First-principles data

the addition reaction WOCl₄ + H₂ → WH(OH)Cl₄ in the gas phase was studied in ωB97M-V//ωB97X-D3(BJ) (remark: not checked against measurements), where its activation enthalpy ΔH‡ at 298 K for the singlet pathway from isolated reactants equals 201.0 kJ mol⁻¹. the gas-phase reaction InEt → InH + C2H4 was studied in r²SCAN-D4//PBE0-D3(BJ) (remark: not checked against measurements; the saddle lies below the separated products), where its enthalpy of activation at 298 K (one step) equals 84.1 kJ mol⁻¹. the gas-phase reaction Zr(nPr)Cl3 → ZrHCl3 + propene was studied in PBE0-D3(BJ) (remark: not checked against measurements; the saddle lies below the separated products), where its enthalpy of activation at 298 K (one step) equals 109.0 kJ mol⁻¹ and its entropy of activation at 298 K and 1 bar (one step) equals -12 J/(mol K). Within PBE0-D3(BJ), the gas-phase reaction Ti(NMe2)(OMe)3 → TiH(OMe)3 + MeN=CH2 (remark: not checked against measurements; the saddle lies below the separated products) is found to have an enthalpy of activation at 298 K (one step) of 194.9 kJ mol⁻¹ and an entropy of activation at 298 K and 1 bar (one step) of -20 J/(mol K). the gas-phase reaction HN(CH3)2 + SiH(NH2)3 → H2 + Si(NH2)3(N(CH3)2) (second reactant: a molecular model of a hydride on nitride; surface modeled: silicon nitride) was studied in ωB97M-V//ωB97X-D3(BJ) (remark: not checked against measurements), where its activation enthalpy ΔH‡ at 298 K for the singlet pathway from isolated reactants equals 104.4 kJ mol⁻¹. the gas-phase insertion Si(CH3)3(N(CH3)2) + SiF2 → CH3N(CH3)Si(CH3)2SiF2CH3 was studied in r²SCAN-D4//ωB97X-D3(BJ) (remark: the same calculation in ωB97M-V missed its lab check on activation energies), where its activation enthalpy ΔH‡ at 298 K for the singlet pathway from isolated reactants equals 85.2 kJ mol⁻¹. Within CCSD(T)//PBE0-D3(BJ), the gas-phase reaction SiHMe(OEt)2 + H2O → SiH(OH)(OEt)2 + CH4 (remark: not checked against measurements; the barrier from the reactants' complex may be much higher) is found to have a one-step enthalpic barrier at 298 K, measured from the isolated reactants of 171.2 kJ mol⁻¹. the gas-phase reaction Si(CH3)3(N(CH3)2) + Si(OCH3)(OSiH3)3 → Si(CH3)3(OCH3) + Si(OSiH3)3(N(CH3)2) (second reactant: a molecular model of a methoxy group; surface modeled: silica) was studied in PBE0-D3(BJ)//ωB97X-D3(BJ) (remark: not checked against measurements; part of the path wasn't followed, so the barrier may be higher), where its activation enthalpy ΔH‡ at 298 K for the singlet pathway from isolated reactants equals 62.2 kJ mol⁻¹. the gas-phase reaction SnH3(OtBu) → SnH2 + tBuOH was studied in ωB97M-V//PBE0-D3(BJ) (remark: not checked against measurements), where its enthalpy of activation at 298 K (one step) equals 198.5 kJ mol⁻¹, its ΔG‡ (298 K, 1 bar), one step equals 199 kJ mol⁻¹, its ΔG‡ (500 K, 1 bar), one step equals 199 kJ mol⁻¹ and its ΔG‡ (700 K, 1 bar), one step equals 199 kJ mol⁻¹. the gas-phase reaction SnH3(NHMe) → SnH4 + HN=CH2 was studied in CCSD(T)//PBE0-D3(BJ) (remark: not checked against measurements), where its enthalpy of activation at 298 K (one step) equals 274.5 kJ mol⁻¹. Within ωB97M-V//PBE0-D3(BJ), the gas-phase reaction Y(Me-amd)3 + H2O → Y(OH)(Me-amd)2 + HMe-amd (Me-amd: N,N'-dimethylacetamidinato) (remark: not checked against measurements; the saddle lies below the separated products; the reactants first form a complex; the barrier from the reactants' complex may be much higher) is found to have a one-step enthalpic barrier at 298 K, measured from the isolated reactants of -57.8 kJ mol⁻¹, a ΔG‡ (298 K, 1 bar), one step, relative to separated reactants of -8 kJ mol⁻¹, a ΔG‡ (500 K, 1 bar), one step, relative to separated reactants of 27 kJ mol⁻¹ and a ΔG‡ (700 K, 1 bar), one step, relative to separated reactants of 61 kJ mol⁻¹. Within r²SCAN-D4//PBE0-D3(BJ), the gas-phase reaction cyclo[CH2CH2CH2CH2CHCH] → chd + H2 (chd: 1,3-cyclohexadiene) (remark: the same calculation in ωB97M-V missed its lab check on main-group barriers) is found to have an activation enthalpy at 298 K (one step) of 229.1 kJ mol⁻¹. the gas-phase reaction Al(CH3CH(CH2)CH3)2(CH2CHCH2) → AlH(CH3CH(CH2)CH3)(CH2CHCH2) + CH3C(CH2)CH3 was studied in PBE0-D3(BJ) (remark: the same calculation in ωB97M-V missed its lab check on main-group barriers; the saddle lies below the separated products; a bond opens before this saddle, over an unknown barrier), where its activation enthalpy at 298 K (one step) equals 109.1 kJ mol⁻¹ and its activation entropy at 298 K and 1 bar (one step) equals 0 J/(mol K). the gas-phase silylation SiCl4 + SiH2Cl2 → SiHCl2SiCl3 + HCl was studied in CCSD(T)//ωB97X-D3(BJ) (remark: not checked against measurements), where its activation enthalpy ΔH‡ at 298 K for the singlet pathway from isolated reactants equals 290.9 kJ mol⁻¹. Within ωB97M-V//ωB97X-D3(BJ), the gas-phase reaction Al(CH₃)₃ + N₂H₄ → Al(NH₂NH)(CH₃)₂ + CH₄ (remark: this method missed its lab check on activation energies) is found to have an activation enthalpy ΔH‡ at 298 K for the singlet pathway from isolated reactants of 16.5 kJ mol⁻¹. Within PW6B95-D3(BJ)//ωB97X-D3(BJ), the oxidative addition Ir(CH₂CHCH₂)(CO)₂(g) + NH₃(g) → IrH(CH₂CHCH₂)(NH₂)(CO)₂(g) (remark: the same calculation in ωB97M-V missed its lab check on activation energies) is found to have an activation enthalpy ΔH‡ at 298 K for the singlet pathway from isolated reactants of 145.8 kJ mol⁻¹. the gas-phase reaction SbH2(SH) → SbH + H2S was studied in ωB97M(2)//PBE0-D3(BJ) (remark: not checked against measurements; the products need a change of spin), where its enthalpy of activation at 298 K (one step) equals 169.9 kJ mol⁻¹. the gas-phase reaction Ag(NEtMe) → Ag(NHMe) + C2H4 was studied in ωB97M-V//PBE0-D3(BJ) (remark: not checked against measurements; the program warned about an electronic state), where its enthalpy of activation at 298 K (one step) equals 220.8 kJ mol⁻¹, its ΔG‡ (298 K, 1 bar), one step equals 222 kJ mol⁻¹, its ΔG‡ (500 K, 1 bar), one step equals 222 kJ mol⁻¹ and its ΔG‡ (700 K, 1 bar), one step equals 223 kJ mol⁻¹. the gas-phase reaction MoOCl4 + Si(OH)(CH3)(OSiH3)2 → Mo(OSi(CH3)(OSiH3)2)(OH)Cl4 (second reactant: a molecular model of a silanol beside a methyl; surface modeled: a low-k organosilicate) was studied in PBE0-D3(BJ)//ωB97X-D3(BJ) (ωB97X-V for some structures) (remark: not checked against measurements), where its activation enthalpy ΔH‡ at 298 K for the singlet pathway from isolated reactants equals 77.6 kJ mol⁻¹. Within ωB97M-V//ωB97X-D3(BJ), the gas-phase abstraction NbF5 + SiH3 → NbF4 + SiH3F (remark: this method missed its lab check on activation energies) is found to have a ΔH‡(298 K) relative to separated reactants on the doublet surface of -0.8 kJ mol⁻¹. Within ωB97M(2)//PBE0-D3(BJ), the gas-phase reaction SiH3(iPr) → SiH2 + C3H8 (remark: the same calculation in ωB97M-V missed its lab check) is found to have an enthalpy of activation at 298 K (one step) of 287.1 kJ mol⁻¹. the metathesis reaction SiH₂I₂ + AlCl₃ → SiHClI₂ + AlHCl₂ in the gas phase was studied in PW6B95-D3(BJ)//ωB97X-D3(BJ) (remark: not checked against measurements; the saddle lies below the separated products), where its activation enthalpy ΔH‡ at 298 K for the singlet pathway from isolated reactants equals 51.0 kJ mol⁻¹. the gas-phase reaction Al(iPr-amd)Cl2 → Al(CH3)Cl2 + CH3CH(CH3)NCNCH(CH3)CH3 (iPr-amd: N,N'-diisopropylacetamidinate) was studied in ωB97M-V//PBE0-D3(BJ) in PySCF (remark: this method missed its lab check on main-group barriers; the saddle lies below the separated products; a bond opens before this saddle, over an unknown barrier), where its activation enthalpy at 298 K (one step) equals 256.5 kJ mol⁻¹. Within ωB97M(2)//PBE0-D3(BJ), the gas-phase reaction ScCp3 + H2O → ScCp2(OH) + CpH (remark: not checked against measurements; the reactants first form a complex; the barrier from the reactants' complex may be much higher) is found to have a one-step enthalpic barrier at 298 K, measured from the isolated reactants of -14.2 kJ mol⁻¹.